a-Si3N4 slab terminated by NH2 (4.3 nm⁻²) and NH (4.3 nm⁻²), reaction [C2H3O2]* + HfCpCl3 → Cl* + [C2H3O2]Hf(C5H5)Cl2 (HfCpCl3 = trichloro(cyclopentadienyl)hafnium) at a full inhibitor layer of acetic acid (bound by AcOH + NH2* → C2H3O2* + NH3; 4.3 per nm²), less one molecule per cell,, 1.16 nm² cell; ωB97M-V//r2SCAN+rVV10 (remark: not checked against measurements; its edge-sharing tetrahedra may be unusually reactive; one patch of a glass that a learned potential made; the slab has a lower form); ΔE‡ relative to the separated reactants 0.34 eV; activation energy E_a referenced to the adsorbed state 2.05 eV; energy change of reaction from isolated reactants to adsorbed products -0.84 eV; overall energy change of reaction from isolated reactants to isolated products 0.15 eV
amorphous Ta2O5 with 4.7 OH per nm², reaction O-H* + HfCl4 → O-HfCl3* + HCl at a full inhibitor layer of (dimethylamino)trimethylsilane (bound by SiMe3(NMe2) + H* → SiC3H9* + C2H7N; 3.9 per nm²), 1.27 nm² cell; ωB97M-V//r2SCAN+rVV10 (remark: not checked against measurements; a higher saddle may lie on the way; an unconfirmed saddle; one patch of a glass that a learned potential made; the slab has a lower form); ΔE‡ relative to the separated reactants 2.15 eV; activation energy E_a referenced to the adsorbed state 2.63 eV; ΔE_TS, inhibited minus uninhibited surface, each at its best site 3.53 eV